First-principles data

Q: What does PBEsol give for CrB-type CaSi (space group Cmcm, #63) (under 4 GPa pressure)?
A: The distance from Ca to its farthest first-shell neighbor is 3.798 Å and the ΔV/V is -6.026 %.